When a surface Si atom (bonded to H and 2 Si, and to O of the adsorbate; 0.1 Å above the adsorbate-free surface's top heavy atom; one of 2 alike) beside reacted N2O (split into N2 (with no bond to the surface) and O (on Si)) on Si(100)-(2×1):H with H–Si–Si–H dimers (adsorbate coverage of 0.85 per nm²) is calculated with r2SCAN+rVV10 (remark: other products may be lower), the internuclear distance of the silicon-hydrogen bond is 1.49 Å, the internuclear distance of the silicon-silicon bond is 2.35 Å and the Si–O(ads) bond length is 1.66 Å. We ran r2SCAN+rVV10 on a surface Si atom (bonded to H, 4 Ni and Si; 0.2 Å above the adsorbate-free surface's top heavy atom) beside reacted HCl (split into Cl (on Si) and H (on Si)) on bare NiSi (010) substrate (Pnma axes, b < a, c) (adsorbate coverage of 0.89 per nm²) (remark: the thin slab distorts; the surface is metastable, as it has a lower form; other products may be lower) and found that its internuclear distance of the silicon-hydrogen bond is 1.50 Å, its smallest bonded Si–Ni distance is 2.27 Å, its longest Si-Ni bond distance is 2.45 Å and its internuclear distance of the silicon-silicon bond is 2.47 Å. We ran r2SCAN+rVV10 on a Si atom (in SiH; bonded to H, and to 3 Rh of the surface) of reacted SiH4 (split into SiH (on Rh) and 3 × H (on Rh)) on bare Rh(111) slab (adsorbate coverage of 1.01 per nm²) (remark: other products may be lower) and found that its internuclear distance of the silicon-hydrogen bond is 1.49 Å, its d(Si–Rh_surf) is 2.28 Å and its vertical position with respect to the top non-H surface atom prior to adsorption is 1.7 Å. When a Si atom (in C4H12NSi; bonded to 2 H and N, and to O of the surface) of the adsorbed product of the step O-H* + SiH2(NEt2)2 → O-SiH2(NEt2)* + HNEt2 on a-SiO₂ functionalized with OH at 4.1 groups/nm² (adsorbate coverage of 0.69 per nm²) is calculated with r2SCAN+rVV10 (remark: one small patch, and a learned potential made the glass; the surface is metastable, as it has a lower form; the product may have lower forms), the internuclear distance of the silicon-hydrogen bond is 1.48 Å, the internuclear distance of the silicon-nitrogen bond is 1.76 Å, the d(Si–O_surf) is 1.63 Å and the vertical position with respect to the top non-H surface atom prior to adsorption is 0.8 Å.